Q: What does ωB97M-V//ωB97X-D3(BJ) give for gaseous AlBr2(OMe2) (name: dibromo(dimethyl ether)aluminium) (remark: not checked against measurements)?
A: The adiabatic electron affinity (EA_a) is 1.83 eV.

Q: What does one-shot HSE06 on r2SCAN+rVV10 orbitals and geometries give for a slab model of the orthorhombic Pca21 HfO2 (001) surface (free-standing, 6 cation layers) (polar axis [001], no adsorbates, faces labeled by the initial (as-cut) polarization direction) (remark: not checked against measurements)?
A: The bulk energy difference ΔE, parent phase minus monoclinic (P21/c) phase is 71.9 meV per cation.

Task: estimate the PBE0-D3(BJ) result for the gas-phase reaction Ti(MeCp)(OEt)3 → Ti(MeCp)(OEt)2 + OEt (remark: not checked against measurements).
Answer: bond dissociation energy at 298 K (as an enthalpy) 336.5 kJ/mol and ΔS of reaction at T = 298 K and p = 1 bar 208 J/(mol K)

Q: What does r2SCAN on r2SCAN+rVV10 geometries give for a T-phase (P42/nmc) ZrO2 (112) film with 8 layers of metal ions and vacuum on both sides (uncapped and unpassivated, modeled in a 1×2 cell, hkl referred to a 3.6 × 3.6 × 5.2 Å unit cell) (remark: not checked against measurements)?
A: The bulk energy difference ΔE, parent phase minus monoclinic (P21/c) phase is 79.8 meV per cation.

Task: estimate the RPBE on rev-vdW-DF2 geometries result for single Ca atom on free-standing ML 1H-NbS2 with one empty S column (remark: the same calculation in r2SCAN+rVV10 missed its lab check).
Answer: saddle-point energy for passing through, measured from the free-atom limit -1.43 eV and energy relative to an adatom on the pristine sheet at the transition state for passing through 3.12 eV

Q: What does transition-state theory on rev-vdW-DF2//r2SCAN+rVV10 (no better than guessing on published processes) give for the initial uptake of dicarbonyl(cyclopentadienyl)(ethyl)ruthenium with no inhibitor on bare Cu(111) versus methylated amorphous SiO2 (a model of SiOCH), with 2.8 Si-CH3 and 1.4 OH per nm² (precursor at 10 Pa) (remark: this method missed its lab check on sticking probabilities; first steps on ideal surfaces, not a film's selectivity; one patch of a glass that a learned potential made; the limits are for a further step that takes 1 s or no time; the slab may have a lower form; this approach missed its lab check on selectivity; uptake on Cu(111) may be too low)?
A: The lower bound on the base-10 logarithm of the uptake rate on Cu(111) relative to SiOCH at 150 °C is 3.9, the lower bound on the base-10 logarithm of the uptake rate on Cu(111) relative to SiOCH at 250 °C is 2.3, the lower bound on the base-10 logarithm of the uptake rate on Cu(111) relative to SiOCH at 350 °C is 0.9, the upper bound of log_10(r_Cu(111)/r_SiOCH), r = uptake rate, at 150 °C is 10.3, the upper bound of log_10(r_Cu(111)/r_SiOCH), r = uptake rate, at 250 °C is 7.4 and the upper bound of log_10(r_Cu(111)/r_SiOCH), r = uptake rate, at 350 °C is 5.8.

Task: estimate the PBE0-D3(BJ)/SMD//B3LYP-D4 with no outer waters result for the aqueous conversion of [Zr(C3H2O4)(OH)3(H2O)]⁻ (distorted octahedral, singlet, ligand bound by 2 carboxyl O) to [Zr(C3H2O4)(OH)3(H2O)2]⁻ (octahedral, singlet, ligand bound by 1 carboxyl O) (balanced by liquid water; ligand, in any protonation state: malonate) (remark: not checked against measurements).
Answer: ΔG°(25 °C) 19.7 kJ/mol

Q: What does r2SCAN+rVV10 give for the reaction In(CH3)3(g) → In(CH3)2* + CH3* (dissociative adsorption; In(CH3)2 goes to the N atom and CH3 to the Al atom) at two top atoms that surface each other across a trough (bare Al and bare N) on clean AlN (10-10) facet (surface supercell of 1.23 nm²) (remark: this method missed its lab check on barriers; no saddle was found; the barrier from the intact adsorbed state is unknown)?
A: The reaction barrier referenced to the starting point of the path is 0.00 eV.